Simulation summary

Q: What does DFT (r2SCAN) give for the Mg-Si pair (Mg<sub>Si</sub>–Si<sub>C</sub>) in 4H-SiC in P6<sub>3</sub>mc, no. 186 (4H polytype, charge -1, C3v symmetry, local vibrational mode: the highest of 4, mostly of atoms other than the defect's Mg, 2-fold degenerate) (remark: may lie within the host's longitudinal optical band)?
A: The share of the mode's kinetic energy (on a C 2.03 Å from the defect's Mg, the highest in share of 3 such) is 0.22, the share of the mode's kinetic energy (on a C 2.03 Å from the defect's Mg, the 2nd highest in share of 3 such) is 0.20 and the share of the mode's kinetic energy (on a C 2.03 Å from the defect's Mg, the 3rd highest in share of 3 such) is 0.18.

Q: What does DFT (r2SCAN) give for the O-P pair (O<sub>Se</sub>–P<sub>Se</sub>) in 2H-WSe<sub>2</sub> in P6<sub>3</sub>/mmc, no. 194 (2H polytype, at the measured lattice, charge -1, C3v symmetry, local vibrational mode: the 3rd highest of 5)?
A: The share of the mode's kinetic energy (on the defect's P) is 0.82, the share of the mode's kinetic energy (on the defect's O) is 0.04, the share of the mode's kinetic energy (on a W 2.07 Å from the defect's O, the highest in share of 3 such) is 0.04, the share of the mode's kinetic energy (on a W 2.07 Å from the defect's O, the 2nd highest in share of 3 such) is 0.04, the share of the mode's kinetic energy (on a W 2.07 Å from the defect's O, the 3rd highest in share of 3 such) is 0.04 and the angle of the motion from the c axis (for the defect's P) is 0 degrees.